Computed values

## Ca1 O8 Ti2 W1 (C2/m, #12)
DFT-r2SCAN results
⟨q_Bader⟩(Ca): 1.62 e
⟨q_Bader⟩(Ti): 2.32 e
⟨q_Bader⟩(W): 3.19 e
⟨q_Bader⟩(O): -1.18 e

## Sc4InC2Bi (P-6m2)
DFT-r2SCAN results
⟨q_Bader⟩(Sc): 1.64 e
⟨q_Bader⟩(In): -1.11 e
⟨q_Bader⟩(C): -2.26 e
⟨q_Bader⟩(Bi): -0.91 e

## Ca4 Ir1 Sn1 (C2/c, #15)
DFT-r2SCAN results
⟨q_Bader⟩(Ca): 1.24 e
⟨q_Bader⟩(Ir): -2.36 e
⟨q_Bader⟩(Sn): -2.62 e

## In4 Sr5 (C2/m, #12)
DFT-r2SCAN results
⟨q_Bader⟩(Sr): 1.27 e
⟨q_Bader⟩(In): -1.59 e

## Nb6MnIn (Pm-3)
DFT-r2SCAN results
⟨q_Bader⟩(Nb): 0.23 e
⟨q_Bader⟩(Mn): -0.50 e
⟨q_Bader⟩(In): -0.90 e

## Cu1 Ni3 (Pnma, #62)
DFT-r2SCAN results
⟨q_Bader⟩(Ni): -0.01 e
⟨q_Bader⟩(Cu): 0.04 e

## Al1 Ir1 Pt1 Sc1 (F-43m, #216)
DFT-r2SCAN results
⟨q_Bader⟩(Sc): 1.64 e
⟨q_Bader⟩(Ir): -1.91 e
⟨q_Bader⟩(Pt): -1.72 e
⟨q_Bader⟩(Al): 1.99 e

## Au1 O2 Zr2 (I4/mmm, #139)
DFT-r2SCAN results
⟨q_Bader⟩(Au): -1.33 e
⟨q_Bader⟩(Zr): 2.03 e
⟨q_Bader⟩(O): -1.37 e

## C8H17NO2 (P2_1, #4)
r2SCAN+rVV10 results
⟨q_Bader⟩(C): 0.29 e
⟨q_Bader⟩(H): 0.08 e
⟨q_Bader⟩(O): -1.28 e
⟨q_Bader⟩(N): -1.12 e

## AgFeO3 (R-3)
r2SCAN+U results
⟨q_Bader⟩(Ag): 1.14 e
⟨q_Bader⟩(Fe): 1.93 e
⟨q_Bader⟩(O): -1.03 e

## Cu1 Pd1 Pt1 S4 (Imma, #74)
DFT-r2SCAN results
⟨q_Bader⟩(Cu): 0.60 e
⟨q_Bader⟩(Pd): 0.55 e
⟨q_Bader⟩(Pt): 0.56 e
⟨q_Bader⟩(S): -0.43 e

## Ag3 F8 (P2_1/c, #14)
DFT-r2SCAN results
⟨q_Bader⟩(Ag): 1.49 e
⟨q_Bader⟩(F): -0.56 e

## Ag1 Ba2 Ir1 O6 (Fm-3m, #225)
DFT-r2SCAN results
⟨q_Bader⟩(Ag): 1.04 e
⟨q_Bader⟩(Ba): 1.62 e
⟨q_Bader⟩(Ir): 2.23 e
⟨q_Bader⟩(O): -1.09 e

## As2 Ge1 Y4 (I-42d, #122)
DFT-r2SCAN results
⟨q_Bader⟩(Y): 1.57 e
⟨q_Bader⟩(Ge): -2.23 e
⟨q_Bader⟩(As): -2.02 e

## O12 Sr4 Ti3 Y1 (Im-3m, #229)
DFT-r2SCAN results
⟨q_Bader⟩(Sr): 1.64 e
⟨q_Bader⟩(Y): 2.16 e
⟨q_Bader⟩(Ti): 2.35 e
⟨q_Bader⟩(O): -1.31 e

## La6 P2 Sb3 Se1 (C2/m, #12)
r2SCAN+rVV10 results
⟨q_Bader⟩(La): 1.63 e
⟨q_Bader⟩(Sb): -1.60 e
⟨q_Bader⟩(P): -1.79 e
⟨q_Bader⟩(Se): -1.40 e